{"formula": "Pt2PN3", "sg": "P21", "xc": "PET-MAD-S 1.6 (machine-learned potential)", "wavenumber of the lowest-lying optical phonon at the Brillouin zone centre (negative if imaginary) [cm^-1]": 136.5}
{"formula": "V2MoO6", "sg": "P-31m", "case": "+3.6% biaxial strain in the (0001) plane, other dimensions held", "xc": "PBEsol", "near-Fermi-level density of states (DOS, window half-width ≈ 0.2 eV) [states/eV per atom]": 0.410, "spin polarization near EF [%]": 75.93, "highest spin moment of any atom [μ_B]": 1.393, "strain energy [meV atom⁻¹]": 41.30, "average in-plane stress (tensile positive) [GPa]": 17.89}